DFT results

## CoSc2O4 [Fd-3m]
r²SCAN+U results
electron density of states mass: 12 m_e
effective density of conduction states at 300 K: 9.9e+20 per cm³
distance to the next conduction band of its spin: 0.00 eV
hole mass: 3.2 m_e
hole density of states mass: 5.4 m_e
effective density of valence states at 300 K: 3.2e+20 per cm³

## Se2Br [C2/m]
r²SCAN+rVV10 results
electron density of states mass: 0.81 m_e
effective density of conduction states at 300 K: 1.8e+19 per cm³
distance to the next conduction band: 0.35 eV
hole mass: 0.56 m_e
hole density of states mass: 0.79 m_e
effective density of valence states at 300 K: 1.7e+19 per cm³

## PbAl2Ti2O8 [P-3]
r²SCAN results
electron density of states mass: 11 m_e
effective density of conduction states at 300 K: 9.3e+20 per cm³
distance to the next conduction band: 0.00 eV
hole mass: 7.4 m_e
hole density of states mass: 8.1 m_e
effective density of valence states at 300 K: 5.7e+20 per cm³

## RaCN2 [R-3m]
r²SCAN results
electron density of states mass: 0.53 m_e
effective density of conduction states at 300 K: 9.5e+18 per cm³
distance to the next conduction band: 3.12 eV
hole mass: 1.4 m_e
hole density of states mass: 4.4 m_e
effective density of valence states at 300 K: 2.3e+20 per cm³

## pyrite-type SnO2 [Pa-3]
r²SCAN results
electron density of states mass: 0.18 m_e
effective density of conduction states at 300 K: 1.9e+18 per cm³
hole mass: 2.9 m_e
hole density of states mass: 15 m_e
effective density of valence states at 300 K: 1.5e+21 per cm³
distance to the next valence band: 0.00 eV

## Sm4O4Se3 [Amm2]
r²SCAN results
electron density of states mass: 0.74 m_e
effective density of conduction states at 300 K: 1.6e+19 per cm³
distance to the next conduction band: 1.35 eV
hole mass: 0.68 m_e
hole density of states mass: 1.1 m_e
effective density of valence states at 300 K: 2.9e+19 per cm³

## BaMn(PO4)F2 [P21/c]
r²SCAN+U results
electron density of states mass: 15 m_e
effective density of conduction states at 300 K: 1.5e+21 per cm³
distance to the next conduction band of its spin: 0.00 eV
hole mass: 6.0 m_e
hole density of states mass: 9.9 m_e
effective density of valence states at 300 K: 7.9e+20 per cm³

## CdBeO2 [I-42d]
r²SCAN results
electron density of states mass: 0.34 m_e
effective density of conduction states at 300 K: 4.9e+18 per cm³
distance to the next conduction band: 4.19 eV
hole mass: 2.7 m_e
hole density of states mass: 7.3 m_e
effective density of valence states at 300 K: 5e+20 per cm³